Computed values

W2MoVO8, (010) film, about 10 Å thick (on the ordered crystal's own axes) | HSE06 (remark: doubtful) | magnetic moment 0.14 μB per atom
W2N3 [P63/mmc] | vdW-DF3-opt2 | density of states within about 0.2 eV of the Fermi level 0.407 states/eV per atom
scandium(III) iodide (ScI$_3$) [R$\bar{3}$] | HSE06+D3 | computed band gap 3.21 eV
Co$_4$Pt [I4/m], (110)-oriented surface, t$_{film}$ = 8.0 Å | HSE06 (remark: doubtful: it includes the strain energy of another functional's geometry) | surface energy 1.85 J/m²
VW$_3$Se$_8$ [Pmm2] | rSCAN (remark: doubtful: a missing or small moment may come from starting with too little spin, or none) | density of states within about 0.4 eV of the Fermi level 0.285 states/eV per atom
SrLa$_2$ZrO$_6$ [R3] | GW (G0W0 from r2SCAN) | computed widest gap near the Fermi level 5.767 eV | computed gap between filled and empty levels 5.767 eV
ordered Cd$_{0.8}$Hg$_{0.2}$Se [I$\bar{4}$m2] | r2SCAN | volume 29.0 Å³ per atom
Sc$_2$HfIn [P4/mmm], (110)-oriented surface, t$_{film}$ = 6.9 Å | mBEEF (remark: doubtful: it includes the strain energy of another functional's geometry) | surface energy 1.24 J/m²